Simulation summary

Calculations on orthorhombic AsKNa2 (space group Pmmn) with HSE yield a volume of 30 Å³ per atom.
Calculations on hexagonal Au2InSn3 (space group P-6m2) with SevenNet-l3i5 (machine-learned potential) yield a lowest optical phonon at the zone centre (negative if imaginary) of 11.47 cm⁻¹.
Calculations on cubic Cu4MoRh (space group F-43m) with SCAN yield a density of states within about 0.2 eV of the Fermi level of 0.765 states/eV per atom.
With r2SCAN+D3(BJ), we obtain for tetragonal ordered Mg0.6Zn0.4Se (space group I-4m2) (uniaxial strain ε = +3% along [110]) an energy relative to the unstrained cell of 2.480 meV/atom and a uniaxial stress, positive in tension of 1.138 GPa.